DFT results

film of orthorhombic perovskite YScO$_3$(110) on hexagonal BeO(0001)A | r²SCAN+rVV10 | work of separation 2.06 J/m² | shortest distance across 1.62 Å | interface dipole -1.06 eV
F-43m BAs(110) on R-3c GaF3(01-12) | r²SCAN+rVV10 | work of separation 0.98 J/m² | shortest distance across 1.44 Å | interface dipole -1.79 eV